We ran PBE+D3(BJ) on neutral O at an interstitial site (O_i) in Al2Ga3InN6 (P3m1) (36-atom cell, from the pure elements) (remark: doubtful: it includes the strain energy of another functional's geometry) and found that its formation energy is 0.40 eV.